Simulation summary

With HSE06-D3(BJ)//r²SCAN+rVV10, we obtain for tricarbonyl(trimethylenemethane)ruthenium adsorbed on a full inhibitor layer of (3-aminopropyl)triethoxysilane (bound by APTES + H* → SiC7H18NO2* + C2H6O; 1.4 per nm²) on non-crystalline SiO₂ with 4.1 surface OH groups per square nanometer (1.45 nm² cell) (remark: not checked against measurements; one patch of a glass that a learned potential made; the slab has a lower form) a molecular adsorption energy (negative if bound) of -0.64 eV.